Calculated properties

Calculations on MgP2H4 (space group P-4m2) with G0W0 with the Bethe-Salpeter equation (from r2SCAN) yield a lowest G₀W₀-BSE excitation energy at Q = 0 of 4.35 eV and a calculated excitonic binding energy entering the optical bandgap of 1.30 eV.
With G0W0 with the Bethe-Salpeter equation (from r2SCAN), we obtain for Ga$_4$B$_6$O$_{15}$ (space group No. 146) a lowest G₀W₀-BSE excitation energy at Q = 0 of 7.34 eV and a calculated excitonic binding energy entering the optical bandgap of 0.86 eV.